Si(110) with adsorbed H covering the rest of the surface, band of the Si-H stretch of SiH bonded to three Si (3 modes per cell) at the reacting site before the step Cl* + H* → HCl(g) (at two bonded surface atoms (Si-Cl and Si-H)), cell area 1.3 nm² by rev-vdW-DF2 → mean harmonic wavenumber weighted by IR intensity 2091 1/cm
α-cristobalite SiO2(101) with 4.9 single silanols per nm², C atom (in C2H5Cl2HfO2; bonded to 2 H, O and C; one of 2 alike) of the adsorbed product of the step O-HfCl3* + glycol → O-HfCl2(OCH2CH2OH)* + HCl (earlier: HfCl4 binds at O-H and loses Cl as HCl), coverage 0.61 per nm² by PBEsol ΔSCF on r²SCAN+rVV10 geometries (remark: not checked against measurements; the product may have lower forms) → core-level C 1s binding-energy shift (relative to C bonded to 2 H, O and C in gaseous glycol) 0.19 eV
aqueous HCO3⁻, singlet, protonated at O; ligand, in any protonation state: carbonate by ωB97M-V/SMD//B3LYP-D4 with 12 explicit outer waters → mean total outer-water charge ⟨Q_IAO⟩ -0.25 e
molecular N₂ trapped interstitially in an amorphous In/Ga/Zn oxide, In:Ga:Zn = 1:1:4, averaged over sites adjacent to voids, E_F at the CBM, relative to N₂ gas by HSE06 (relaxed in HSE06) (remark: a learned potential made the glass; not checked against measurements; without dispersion) → formation energy in charge state 0 1.20 eV
rutile-structured TiO₂ with 2 aluminum substituted for titanium and 1 missing oxygen atom per 8 formula units, lowest arrangement found, (110) film strained 50% of the way to the lattice of IrO2, space group Cm, the ideal rutile cell's axes a ≤ b, single domain at 0 K and fixed strain by LDA (remark: the same calculation in r2SCAN+rVV10 missed its lab check; undoped rutile TiO2 comes out much too soft) → min. principal dielectric constant (static) 33.0, intermediate principal static dielectric constant 33.4, highest principal value of the static permittivity tensor 97.7
gaseous IrS2⁻, anion of: iridium disulfide by ωB97M-V//ωB97X-D3(BJ) → spin multiplicity of the ground state 1
Co(CO)₃(NO) on Ru(0001) precovered with 0.25 ML O in hcp sites, (2×2) cell, non-dissociative adsorption, θ = 0.99 nm⁻² by vdW-DF2 → d_min(Co_ads-Ru_surf) 2.72 Å
tetragonal N₅Ta₄ (I4/m) by optB88-vdW//rev-vdW-DF2 (remark: not checked against measurements) → Gibbs free energy of formation at 200 °C from solid Ta and N₂ gas at 1 bar (harmonic approximation) -1.015 eV per atom, Gibbs free energy of formation at 300 °C from solid Ta and N₂ gas at 1 bar (harmonic approximation) -0.963 eV per atom, Gibbs free energy of formation at 400 °C from solid Ta and N₂ gas at 1 bar (harmonic approximation) -0.912 eV per atom
gas-phase insertion reaction of SiCl₂ with SiCl(CH₃)₃ giving CH₃SiCl(CH₃)SiCl₂CH₃ by ωB97X-D3(BJ) → Hirshfeld charge on the less positive Si at the reaction site in the product 0.27 e, Hirshfeld charge on the more positive Si at the reaction site in the product 0.28 e
single Sb-for-Al substitution in the terminating Al plane of Al₃Ti(110) by RPBE on rescaled rev-vdW-DF2 geometries (remark: the same calculation in rev-vdW-DF2 missed its lab check on pure metals) → E_form(Sb_Al) with respect to SbH₃(g) − 3/2 H₂(g) and solid Al -1.73 eV, segregation energy relative to the equivalent site 5.4 Å below the surface (negative if this site is favored) -1.11 eV
ZrO₂(1̄11) (monoclinic, clean surface), C atom (bonded to 3 H and N; one of 4 alike) of intact adsorbed Hf(NEtMe)4, coverage 0.75 × 10¹⁴ cm⁻² by HSE06 ΔSCF on r²SCAN+rVV10 geometries (remark: not checked against measurements) → C 1s binding energy shift vs. C bound to 3 H and N in gaseous TEMAH -0.79 eV
amorphous Al₂O₃ with 7.2 OH/nm², reaction [C4H9O3P]H* + Mo(NtBu)2(NMe2)2 → [C4H9O3P]Mo(NtBu)2(NMe2)* + HNMe2 (Mo(NtBu)2(NMe2)2 = bis(tert-butylimido)bis(dimethylamido)molybdenum) at a full inhibitor layer of butylphosphonic acid (bound by BuPO3H2 + OH* → PC4H10O3* + H2O; 5.4 per nm²), 1.11 nm² supercell by rev-vdW-DF2//r²SCAN+rVV10 (remark: not checked against measurements; crowded by its periodic images; one patch of a glass that a learned potential made; the reference layer relaxed to a lower form; the slab has a lower form) → activation barrier relative to the adsorbed state 1.19 eV
gas-phase reaction cyclo[C(C(CH3)2)CHCHC(CH2)CHCH] → cyclo[C(C(CH2)(CH3))CHCHC(CH2)CHCH] + H by r²SCAN-D4//PBE0-D3(BJ) → enthalpy of reaction at 298 K 265.6 kJ mol⁻¹
amorphous 1:4:1 indium-gallium-zinc oxide, Ga atom (bonded to 4 O; to 5 O without the defect; 3.82 Å from the defect) at an O vacancy (charge +2; the missing O was bonded to 3 Ga; nearest metals Ga at 1.8 Å, Ga at 2.1 Å, Ga at 2.3 Å, In at 2.8 Å and Ga at 3.3 Å) by r2SCAN (remark: not checked against measurements; a learned potential made the glass; includes a lasting rearrangement of the glass; without the cell's charged background, about 0.2 eV higher per unit of positive charge; with the core hole its sign may differ) → Ga 1s binding energy shift in the initial-state approximation, relative to the Ga mean in the pristine film 0.38 eV, Ga 1s binding energy shift in the initial-state approximation, relative to the same atom without the defect 0.19 eV
β-N₄Si₃, P-O pair (P_{Si}–O_{N}), most stable geometry for each charge state by DD-r²SCAN (remark: the pair may not be bound; not checked against measurements) → trace of the relaxation volume tensor for q = +2, E_F at the VBM -3.1 Å^3, relaxation volume for q = +2, E_F at the CBM 1.4 Å^3, strain derivative of the defect formation energy, dE_f/dε, for biaxial tension in the (001) plane, q = +2, E_F at the VBM 57 meV/%, strain derivative of the defect formation energy for uniaxial stress along [100] (tensile strain positive), charge state +2, E_F at the VBM, minimum over defect orientations 3 meV/%, maximum strain derivative of the defect formation energy over orientations, uniaxial tension along [100], charge state +2, Fermi level at the VBM 25 meV/%
gaseous HfBr, name: hafnium monobromide by ωB97M-V without VV10//ωB97X-D3(BJ) → permanent dipole moment (PDM) 1.98 D